| formula | symmetry | method | electronic density of states near the Fermi level (within about 0.4 eV) [states/eV per atom] |
|---|---|---|---|
| YCoAl5 | P4/mmm | DFT-PBEsol | 0.314 |